Comparing methods with experiment: density

orthorhombic CaZrO3 (Pnma)
- calculated, PBE: 4.53 g/cm³
- calculated, PBEsol: 4.68 g/cm³
- calculated, PBE0: 4.64 g/cm³
- calculated, r2SCAN+rVV10: 4.65 g/cm³
- calculated, r2SCANh: 4.64 g/cm³
- calculated, r2SCAN0: 4.68 g/cm³
- calculated, HSE06: 4.635 g/cm³
- calculated, r²SCAN: 4.62 g/cm³
- experiment: 4.621 g/cm³ (perovskite type, X-ray cell volume)

Gd2GeO5 (P21/c)
- calculated, r²SCAN: 7.1 g/cm³
- calculated, r2SCAN+rVV10: 7.2 g/cm³
- experiment: 7.07 g/cm³

SnGeS3 (P21/c)
- calculated, HSE06+D3: 4.11 g/cm³
- calculated, rVV10: 3.795 g/cm³
- calculated, rev-vdW-DF2: 3.9 g/cm³
- calculated, r2SCAN+rVV10: 3.9 g/cm³
- experiment: 3.879 g/cm³ (monoclinic, calculated from X-ray cell)

magnetoplumbite-type CaAl12O19
- calculated, r2SCAN+rVV10: 3.81 g/cm³
- calculated, HSE06: 3.81 g/cm³
- calculated, r²SCAN: 3.79 g/cm³
- calculated, r2SCAN0: 3.87 g/cm³
- experiment: 3.69 g/cm³ (hibonite)
- experiment: 3.78 g/cm³ (theoretical density)
- experiment: 3.79 g/cm³ (theoretical (fully dense) density)

rhombohedral VI3 (R-3)
- calculated, r2SCAN+rVV10: 5.13 g/cm³
- experiment: 5.21 g/cm³ (rhombohedral)

Pb4Zn2Si3O11(SO4) (P21)
- calculated, r²SCAN: 6.1 g/cm³
- experiment: 6.07 g/cm³ (queitite, calculated from X-ray cell)

NaZnMoO4(OH) (Pnma)
- calculated, r2SCAN+rVV10: 4.06 g/cm³
- calculated, r²SCAN: 3.99 g/cm³
- experiment: 3.965 g/cm³ (single crystal, calculated from lattice parameters, X-ray)

Na2SiO3 (Cmc21)
- calculated, PBE: 2.54 g/cm³
- calculated, LDA: 2.745 g/cm³
- calculated, PBEsol: 2.616 g/cm³
- calculated, PBE0: 2.63 g/cm³
- calculated, r2SCANh: 2.67 g/cm³
- calculated, r²SCAN: 2.65 g/cm³
- calculated, HSE06: 2.62 g/cm³
- calculated, HSEsol: 2.69 g/cm³
- experiment: 2.61 g/cm³ (298 K)